Simulation summary

LaAg2Al3 (space group P6/mmm) by LDA (VWN) -> density of states within about 0.2 eV of the Fermi level 0.311 states/eV per atom
CuGaSTe (space group I212121) by PET-OMAD-S (machine-learned potential) -> lowest optical phonon at the zone centre (negative if imaginary) 52.05 cm⁻¹
ZnHg3SeTe3 (space group R3m) by PBE0 -> computed band gap 0.58 eV
Sn3S5Se (space group P3m1) by rVV10+SOC -> density of states within about 0.2 eV of the Fermi level 0.077 states/eV per atom
Pb2SnS2Te (space group P-3m1), at 2 GPa by GGA-PBEsol (remark: without LO-TO splitting) -> highest zone-center phonon 225 cm⁻¹
RbNaTeCl6 (space group P312) by GGA-PBEsol (remark: without LO-TO splitting) -> highest zone-center phonon 275 cm⁻¹
TiIr6Rh (space group Fm-3m) by GGA-PBEsol (remark: without LO-TO splitting) -> highest zone-center phonon 219 cm⁻¹
La3AlS (space group Pm-3m) by r²SCAN -> lowest optical phonon at the zone centre (negative if imaginary) 16.02 cm⁻¹
magnesium zinc oxide (Mg3ZnO4) (space group P3m1), uniaxial strain ε = -2% along [0001] by HSE -> computed smallest direct gap 3.804 eV
Mo2O3 (space group R-3c), +1.5% uniaxial strain along [11-20], other dimensions held by r²SCAN -> mean distance to the nearest neighbour 2.055 Å, shortest distance from O to its first shell of neighbours 2.055 Å, longest distance from O to its first shell of neighbours 2.137 Å
Ga3AlP2Sb2 (space group P3m1) by HSE -> computed band gap 0.00 eV
LaPt2Cd2 intermetallic (space group I4/mmm) by MACE-MPA-0 (machine-learned potential) -> shear modulus (Hill average) 15.23 GPa, Young's modulus (Hill average) 43.03 GPa, elastic constant C11 106.7 GPa, elastic constant C12 72.81 GPa, elastic constant C13 63.47 GPa, elastic constant C33 128.5 GPa